{"formula": "bare Au(111) substrate", "case": "ordered monolayer of the sulfonic acid C6H6O3S (R-SO3H → RSO3* + ½ H2, R = phenyl), molecules packed at 3.43 per nm², 1 to a cell", "xc": "rev-vdW-DF2", "remark": "not checked against measurements; without the herringbone reconstruction", "reaction energy per molecule relative to the uncoated surface and gas-phase molecules (negative = favorable) [eV]": -0.32, "area-normalised energy of reaction between the uncoated substrate and the vapour (negative when exothermic) [eV/nm²]": -1.1, "bare-surface work function Φ0 [eV]": 5.47}
{"formula": "polar Pca2₁ orthorhombic ZrO2", "case": "εxx = εyy = +2% referred to the polar phase's (011) plane, this phase's own lowest-energy orientation", "xc": "r²SCAN+rVV10", "effective coordination number (ECN) of Zr": 6.6, "average length of bonds to Zr [angstrom]": 2.154, "effective coordination number (ECN) of O": 3.3, "average length of bonds to O [angstrom]": 2.154}
{"formula": "a-In–Ga–Zn–O with cation ratio In:Ga:Zn = 3:2:1", "case": "O atom (of those within 4 Å) whose 1s level changes most at an O vacancy holding one H (charge -1; with two electrons trapped on metals)", "xc": "LAK on r²SCAN geometries", "remark": "such values missed their lab check; a learned potential made the glass; most sites may ionize in a larger cell; some sites include a lasting rearrangement of the glass; most sites are probably less stable than at charge +1", "magnitude of the ¹⁷O quadrupole coupling constant C_Q (e²qQ/h), mean of 4 sites bonded to 3 In [MHz]": 4.64, "mean abs(C_Q) of ¹⁷O bonded to 3 In and 1 Zn (3 sites) [MHz]": 2.68, "¹⁷O quadrupole coupling constant magnitude C_Q averaged over the 5 sites where the ¹⁷O bonds to 1 In, 1 Ga and 1 Zn [MHz]": 4.47}
{"formula": "AuAl2", "sg": "No. 225", "case": "vacancy-mediated migration of Cu, Al-site substitutional–vacancy pair, vacancy also on the Al site", "xc": "r²SCAN", "remark": "this method missed its lab check; an upper bound", "Ea for diffusion at constant cv [eV]": 0.99}
{"formula": "single Zr adatom at a B-type step on Zr(0001)", "xc": "transition-state theory on r²SCAN+rVV10 with PBEsol's prefactor", "remark": "this method missed its lab check on barriers; the slab's magnetism may be an artefact; the prefactor is assumed, and may be tenfold off", "step-down rate per path via exchange with a step-edge atom at 25 °C [s⁻¹]": 2.8e+08, "step-down rate per path via exchange with a step-edge atom at 100 °C [s⁻¹]": 1.5e+09, "step-down rate per path via exchange with a step-edge atom at 250 °C [s⁻¹]": 1e+10, "step-down rate per path via exchange with a step-edge atom at 400 °C [s⁻¹]": 3e+10}
{"formula": "diamond cubic Si", "sg": "Fd-3m", "case": "Se on Si's site next to interstitial Cl, charge 0, Cs symmetry, local vibrational mode: the only one, mainly a stretch of Si-Cl", "xc": "RPBE at r²SCAN's lattice", "vibrational wavenumber in the harmonic approximation using a cell with 64 sites and a single k point [cm⁻¹]": 533}
{"formula": "polar orthorhombic HfO2 (space group 29) with cation-site Sc at 6.25% and compensating O vacancies on 1.56% of the O sublattice", "case": "film orientation (111), biaxial strain +2%, one Hf30Sc2O63 SQS, switching path: uniform, polar ↔ spacer layer swap", "xc": "r²SCAN+rVV10", "remark": "not checked against measurements", "ΔE between final and initial polarization states, E_final − E_initial, with dopants kept on their original sites [meV per formula unit]": 4.6, "Ps along c (ΔP/2) [μC/cm2]": 44.3, "spontaneous polarization along the film normal [μC/cm2]": 25.2}
{"formula": "2H-stacked MoTe2 (P63/mmc) in which selenium substitutes for 2.08% of the tellurium atoms (impurity density 5.4×10²⁰ cm⁻³)", "case": "bulk layered compound, periodic impurities in the neutral charge state, lattice vectors from r2SCAN+rVV10 before doping, SOC off", "xc": "r²SCAN on r²SCAN+rVV10 geometries", "remark": "not checked against measurements", "impurity potential seen by electrons 0.02 eV from EC at a crystal momentum transfer of 0.59 Å⁻¹ (rms matrix element × V_cell) [eV Å³]": 4}
{"formula": "β-Ga2O3", "sg": "C2/m", "case": "Be on Ga's site next to Sn on Ga's site, charge +1, spin 1/2, on the Ga site with 4 O at a mean 1.84 Å and the Ga site with 6 O at a mean 2.00 Å, about Cs symmetry, nucleus: Sn with 6 O at 2.02 to 2.09 Å, part of the defect, 3.58 Å from the atom with the most spin", "xc": "PBEsol on HSE06 geometries", "∫(ρ↑ − ρ↓) dV over the atom's Voronoi cell [electrons]": 0.000}
{"formula": "a-In–Ga–Zn–O with cation ratio In:Ga:Zn = 1:3:2", "case": "Zn atom (bonded to 4 O; 2.67 Å from the defect) at interstitial H (charge -1; as H on metal; nearest metals Zn at 1.6 Å, Ga at 1.9 Å, Ga at 2.7 Å, Zn at 2.7 Å and Zn at 3.6 Å)", "xc": "LAK on r²SCAN geometries", "remark": "such values missed their lab check; a learned potential made the glass; usually not the lowest form at this charge; the sign means little, as η is near 1", "⁶⁷Zn quadrupolar coupling constant C_Q [MHz]": -17.8}
{"formula": "formation of SiH3SiH2* and H* from Si2H6* on the Ni/Si-terminated NiSi(111) slab with Cl preadsorbed at an areal density of 6.9 nm⁻²", "case": "A = 1.16 nm²", "xc": "optB88-vdW//rev-vdW-DF2", "remark": "the same calculation in rev-vdW-DF2 missed its lab check on clean surfaces' barriers; the surface itself rearranges; it binds differently on the clean surface; the clean surface's value is doubtful", "transition-state energy relative to that on the clean surface, both referenced to the gas phase [eV]": 0.33}
{"formula": "H2* → 2 H* on aluminum/cobalt-terminated CoAl(110) precovered with 7.7 CH3* per square nanometre", "case": "A = 0.91 nm²", "xc": "rev-vdW-DF2", "remark": "this method missed its lab check on clean surfaces' barriers", "reverse reaction barrier with respect to separately adsorbed products [eV]": 2.05, "saddle-point energy with respect to the gaseous reactant [eV]": 1.13}
{"formula": "free-standing Hf0.5Zr0.5O2 slab (parent phase: tetragonal P42/nmc, orientation: (112), cation layers: 8)", "case": "1 NH3 adsorbed on each side of the slab per 37 Å² cell, Hf and Zr on alternating planes, indexed to a 3.6 × 3.6 × 5.2 Å bulk cell", "xc": "LDA on r²SCAN+rVV10 geometries", "remark": "not checked against measurements", "E_rel of the parent crystal (reference: bulk monoclinic P21/c) [meV per cation]": 84.7}
{"formula": "HCl* → Cl* + H* on Cl-precovered Mo(321) (7.2 Cl atoms/nm²)", "case": "A = 1.11 nm²", "xc": "r²SCAN+rVV10//rev-vdW-DF2", "remark": "the same calculation in rev-vdW-DF2 missed its lab check on clean surfaces' barriers; the saddle has no imaginary mode on a rigid slab; any barrier to entering the layer is left out; the saddle is mainly another motion than the bond's breaking; the top lies below the separated reactants or products", "saddle-point energy with respect to the gaseous reactant [eV]": -0.28}
{"formula": "GeH(GeH3)(OH)-GeH3 as a germanium cluster model, Ge-Ge bond oxidized by H2O2(aq) with HCl(aq)", "case": "3 additional explicit water molecules, 1 M preassociated etchant, stepwise oxidation", "xc": "LC-ωPBE-D3(BJ)/SMD//B3LYP-D4", "remark": "this method missed its lab check; in ωB97M-V/SMD it lies below a neighboring minimum, so is no barrier from that side", "Gibbs free energy of the second transition state (H transfer) relative to the separated reactants at 25 °C [kJ mol⁻¹]": 26.9}
{"formula": "bare (001) surface of monoclinic HfO2", "case": "surface Hf atom (bonded to 5 O, and to O and F of the adsorbate; 1.2 Å below the adsorbate-free surface's top heavy atom) beside reacted hexafluoroacetylacetone (enol) (split into C5HF6O2 (on Hf and O) and H (on O)), adsorption density 0.95 nm⁻²", "xc": "r²SCAN ΔSCF on r²SCAN+rVV10 geometries", "remark": "its lab check passed, but had no case like this; the surface is metastable, as it has a lower form; its calibration, in a metal, may not carry over; other products may be lower; less sure for a transition metal in a compound", "Hf 4f7/2 core-level binding energy (CLBE, from the surface's pre-adsorption vacuum level, aligned to one measured peak) [eV]": 22.18}